DFT results

Q: What does r2SCAN and r2SCAN+rVV10 give for AgGaTeS in Cc?
A: The ε(0) is 10.8.

Q: What does r2SCAN+rVV10 give for CsGd2Ag3Se5 in Cmcm?
A: The rms displacement of Cs along the a axis at 298 K is 0.135 Å, the r.m.s. amplitude of vibration of cesium parallel to the b axis at 298 K is 0.126 Å, the root mean square atomic displacement (Cs, ∥ c, 298 K) is 0.130 Å, the rms displacement of Ag along the a axis at 298 K is 0.135 Å, the r.m.s. amplitude of vibration of silver parallel to the b axis at 298 K is 0.130 Å and the root mean square atomic displacement (Ag, ∥ c, 298 K) is 0.142 Å.

Q: What does r2SCAN and PBEsol+U give for BaPr2MnS5 in I4/mcm?
A: The ε∞ is 7.35, the lattice contribution to the static dielectric constant is 14.4, the RI is 2.71, the birefringence δ is 0.046, the normal-incidence reflectance below the band gap is 0.212 and the electronic polarizability volume is 35.5 Å³ per formula unit.

Task: estimate the r2SCAN+SOC result for electrons in HgAs2 in P-3m1 (remark: The undoped crystal's own electrons and holes change the coefficient by 10 μV/K or more up to 10¹⁸ per cm³ at 300 K, up to 10¹⁹ at 600 K and up to 10²⁰ at 900 K, and the second set's often at heavier doping and lower temperature too. Those values hang on the gap, and on giving electrons and holes the same relaxation time. r2SCAN usually makes a gap too narrow. HSE06 gives these bands a gap of 0.26 eV).
Answer: maximum power factor per unit relaxation time (PF/τ) at 300 K 17 ×10¹⁰ W/(m K² s), maximum power factor per unit relaxation time (PF/τ) at 600 K 56 ×10¹⁰ W/(m K² s) and maximum power factor per unit relaxation time (PF/τ) at 900 K 110 ×10¹⁰ W/(m K² s)